PBE+D3(BJ) gives γ-CuBr (F4̄3m) (uniaxial ε_[111] = +2%, ε⊥ = 0) a strain energy per atom of 1.840 meV per atom and a σ_uniaxial (tensile > 0) of 1.252 GPa.